First-principles data

Hf$_{2}$Ti$_{2}$SSe$_{7}$ (P3m1), (0001)-plane biaxial strain: -1%; HSE06+D3(BJ); E$_{strain}$ 2.265 meV atom⁻¹; mean biaxial stress (tension positive) -1.620 GPa